Simulation summary

zinc blende SiGe(110) (No. 216), 11.8 Å slab, dangling bonds saturated with H / WC / surface energy referenced to the bulk and molecular H₂: 0.279 J m-2